Simulation summary

Task: estimate the HSE06 result for MoPt3 (Pmmn, no. 59).
Answer: computed band gap Eg 0.00 eV

Task: estimate the vdW-DF-cx result for Ta2Au2C (R-3m, no. 166).
Answer: DOS near EF (about ±0.2 eV) 0.528 states/eV per atom